With PBEsol, we obtain for Ca substituting for Sr in Sr2Zn7Al [C222] (1 in 6) a lattice constant a of 5.998 Å, a lattice constant b of 6.030 Å, a lattice constant c of 10.72 Å, a mean distance from the doped site to its 16 nearest neighbours of 3.317 Å and a change in volume per atom of -1.160 %. Calculations on Bi substituting for Hf (BiHf) (3-fold site) in Hf8C4N [R-3m, #166] (1 in 16) with SevenNet-0 (machine-learned potential) yield a substitution energy of 2.63 eV. Calculations on YCu2Ga2 [P4/nmm, #129] with LDA yield a density of states within about 0.2 eV of the Fermi level of 0.462 states/eV per atom. Calculations on Re substituting for Mo in MoCoGa [F-43m] (1 in 8) with HSE06 yield a computed gap between filled and empty levels of 0.000 eV.